How well do first-principles methods describe Na3NpF8 (I4/mmm)?

### Formation energy
| source | value | notes |
|---|---|---|
| expt. | -3714 kJ/mol, or -3.2078 eV/atom | formation enthalpy, 298.15 K, derived from reaction data |
| DFT (r2SCAN) | -3.356 eV/atom | calculated |
| r2SCAN+U | -3.322 eV/atom | calculated |